La₂IrPd(010) (space group P2₁/m), thickness t = 4.4 Å by N12 → D(E) averaged from about 0.2 eV below to about 0.2 eV above EF 0.726 states/eV per atom
MgPt2Ga (space group P4/mmm), neutral Mg-on-Pt antisite, 32-atom cell, from the pure elements by HSE06 (remark: doubtful: it includes the strain energy of another functional's geometry) → E_form 1.80 eV
Cs₃TaO₄ (space group I4̄2m) by HSE12s → calculated direct band gap 4.776 eV
TiNiSi (space group P6̄2m), gallium at the silicon position (next to 3 Ni and 6 Ti), on 1 of 9 sublattice sites by PBEsol → substitution energy 1.17 eV